Computed values

[ωB97M-V//ωB97X-D3(BJ)] gaseous Ru(NMe2)3⁺, singlet, cation of: tris(dimethylamido)ruthenium: S–T gap E_triplet − E_singlet (without ZPVE) = 0.22 eV
[r2SCAN-D4//ωB97X-D3(BJ)] gaseous PtBr3⁺, singlet, cation of: platinum tribromide: S–T gap E_triplet − E_singlet (without ZPVE) = 0.30 eV
[PBE0-D3(BJ)//ωB97X-D3(BJ)] gaseous RuO2Cl2, name: dichlorodioxoruthenium: S–T gap E_triplet − E_singlet (without ZPVE) = 0.23 eV
[r2SCAN-D4//ωB97X-D3(BJ)] gaseous Co(SiCl3)(CO)3, name: tricarbonyl(trichlorosilyl)cobalt: S–T gap E_triplet − E_singlet (without ZPVE) = 0.76 eV
[PBE0-D3(BJ)//ωB97X-D3(BJ)] gaseous Ni(PMe3), name: (trimethylphosphine)nickel (remark: a ground state's spin is unsure): S–T gap E_triplet − E_singlet (without ZPVE) = 0.07 eV
[PBE0-D3(BJ)//ωB97X-D3(BJ)] gaseous Hf(NCO)⁺, singlet, cation of: (isocyanato)hafnium: S–T gap E_triplet − E_singlet (without ZPVE) = 0.23 eV
[PBE0-D3(BJ)//ωB97X-D3(BJ)] gaseous RhBr4⁺, singlet, cation of: rhodium tetrabromide: S–T gap E_triplet − E_singlet (without ZPVE) = 0.58 eV, electronic energy of the quintet relative to the singlet = 0.70 eV
[B2GP-PLYP-D3(BJ)//ωB97X-D3(BJ)] gaseous RuOF4, name: tetrafluorooxoruthenium: S–T gap E_triplet − E_singlet (without ZPVE) = 0.89 eV
[ωB97M-V//ωB97X-D3(BJ)] gaseous RuOF2, name: difluorooxoruthenium: S–T gap E_triplet − E_singlet (without ZPVE) = 0.16 eV
[PBE0-D3(BJ)//ωB97X-D3(BJ)] gaseous CrF5⁺, singlet, in loosely held pieces, cation of: chromium pentafluoride (remark: a ground state's spin is unsure): S–T gap E_triplet − E_singlet (without ZPVE) = 0.00 eV
[PBE0-D3(BJ)//ωB97X-D3(BJ)] gaseous CoCp(CO)(N2), name: carbonyl(cyclopentadienyl)(dinitrogen)cobalt (remark: a ground state's spin is unsure): S–T gap E_triplet − E_singlet (without ZPVE) = 0.25 eV
[PBE0-D3(BJ)//ωB97X-D3(BJ)] gaseous TaO(NH2), name: amidooxotantalum: S–T gap E_triplet − E_singlet (without ZPVE) = 0.26 eV
[r2SCAN-D4//ωB97X-D3(BJ)] gaseous IrS2⁺, singlet, rearranged, cation of: iridium disulfide (remark: a ground state's spin is unsure): S–T gap E_triplet − E_singlet (without ZPVE) = 0.05 eV
[B2GP-PLYP-D3(BJ)//ωB97X-D3(BJ)] gaseous WH2F3⁻, singlet, anion of: trifluorodihydridotungsten (remark: a ground state's spin is unsure): S–T gap E_triplet − E_singlet (without ZPVE) = 0.06 eV
[PBE0-D3(BJ)//ωB97X-D3(BJ)] gaseous ReMe4⁻, singlet, anion of: tetramethylrhenium: S–T gap E_triplet − E_singlet (without ZPVE) = 0.35 eV
[r2SCAN-D4//ωB97X-D3(BJ)] gaseous WO2, name: tungsten dioxide: S–T gap E_triplet − E_singlet (without ZPVE) = 0.14 eV
[r2SCAN-D4//ωB97X-D3(BJ)] gaseous HfCl⁺, singlet, cation of: hafnium monochloride: S–T gap E_triplet − E_singlet (without ZPVE) = 0.09 eV
[PBE0-D3(BJ)//ωB97X-D3(BJ)] gaseous YH2⁻, singlet, anion of: yttrium dihydride: S–T gap E_triplet − E_singlet (without ZPVE) = 0.24 eV
[r2SCAN-D4//ωB97X-D3(BJ)] gaseous Ir(O)H2⁻, singlet, anion of: dihydridooxoiridium: S–T gap E_triplet − E_singlet (without ZPVE) = 0.20 eV
[B2GP-PLYP-D3(BJ)//ωB97X-D3(BJ)] gaseous HfCp2Cl⁻, singlet, anion of: chlorobis(cyclopentadienyl)hafnium: S–T gap E_triplet − E_singlet (without ZPVE) = 0.32 eV
[ωB97M-V//ωB97X-D3(BJ)] gaseous MoO2(OMe)⁻, singlet, anion of: methoxodioxomolybdenum: S–T gap E_triplet − E_singlet (without ZPVE) = 0.26 eV
[ωB97M-V//ωB97X-D3(BJ)] gaseous Mo(EtCp)(CO)2⁻, singlet, anion of: dicarbonyl(ethylcyclopentadienyl)molybdenum: S–T gap E_triplet − E_singlet (without ZPVE) = 0.22 eV
[ωB97M-V//ωB97X-D3(BJ)] gaseous Ti(OH)3⁻, singlet, anion of: trihydroxotitanium: S–T gap E_triplet − E_singlet (without ZPVE) = 0.23 eV
[B2GP-PLYP-D3(BJ)//ωB97X-D3(BJ)] gaseous HfCp⁺, singlet, cation of: (cyclopentadienyl)hafnium (remark: a ground state's spin is unsure): S–T gap E_triplet − E_singlet (without ZPVE) = 0.03 eV